First-principles data

compound	space group	functional	remark	bulk modulus [GPa]
Be2Zn2Te3S	Cm, monoclinic	PET-MAD-S 1.6 (machine-learned potential)	-	56
Hf4Ti2SiGe3	Cm, monoclinic	MACE-MPA-0 (machine-learned potential)	-	137
TiPd2In	Fm-3m	PET-OMat-S (machine-learned potential)	-	138
CaVB4	P6/mmm, hexagonal	DFT-PBEsol	-	191
HgZn4STe4	R3m	Stillinger-Weber (force field)	-	60
inverse Heusler Mn2FeAl	-	DFT-PBEsol	doubtful	175
PdNiSi2	P21/m, monoclinic	SevenNet-0 (machine-learned potential)	-	156
PtAu8Ag6	R-3	EAM (force field)	-	134
NaBeP	P-6m2, hexagonal	DFT-PBEsol	-	53
Ca2Cu8SbAs3	Amm2, orthorhombic	PET-OMat-S (machine-learned potential)	-	85
Ti2NbPt3	Imma, orthorhombic	DFT-PBEsol	-	229
V6RhNi	Pm-3, cubic	PET-OMat-S (machine-learned potential)	-	195
KGeH3	P21/m, monoclinic	DFT-PBEsol	-	13
Sc5Ni4Zn	P4/mmm	DFT-PBEsol	-	110
Hf6PtTe2	P-62m, hexagonal	PET-OMat-S (machine-learned potential)	-	114
Sr3Rh4Zn2	C2/m, monoclinic	DFT-PBEsol	-	78